Computed values

VNb2N3 (P-3m1), on the lattice of TiNb2N3 by DFT-PBE → mean NN distance 2.166 Å, average distance from the V site to its 6 nearest neighbors 2.120 Å
ordered Hf0.5Ti0.5N (P4/mmm, #123), (001)-plane biaxial strain: +3%, cell clamped out of plane by DFT-PBEsol → mean NN distance 2.181 Å, minimum first-shell distance around Ti 2.181 Å, largest Ti–ligand distance in the first coordination shell 2.255 Å
PbSiGe (Cm, #8), in the unit cell of SnSiGe by DFT-PBE → mean NN distance 2.476 Å, average distance from the Pb site to its 4 nearest neighbors 2.739 Å
InGaAs2 (R3m), on the lattice of InGaSb2 by DFT-PBE → mean NN distance 2.729 Å, average distance from the As site to its 4 nearest neighbors 2.787 Å
1T-HfS2 (P-3m1), +1.12% shear strain between [1-100] and [11-20] by PBE+D3(BJ) → mean NN distance 2.531 Å, minimum first-shell distance around Hf 2.531 Å, largest Hf–ligand distance in the first coordination shell 2.540 Å
TiSiC2 (P3m1, #156), in the unit cell of HfSiC2 by DFT-PBEsol → mean NN distance 2.014 Å, average distance from the Ti site to its 4 nearest neighbors 2.080 Å
NbS2 (niobium disulphide), atomically thin sheet by DFT-PBEsol → mean NN distance 2.461 Å, thickness between the outermost atoms 3.114 Å, unit cell dimension a 3.300 Å, average distance from the S site to its 3 nearest neighbors 2.461 Å
LaYAl2O6 (R32), -1.5% biaxial strain in the (0001) plane, other dimensions held by DFT-PBE → mean NN distance 1.982 Å, minimum first-shell distance around O 1.886 Å, largest O–ligand distance in the first coordination shell 1.907 Å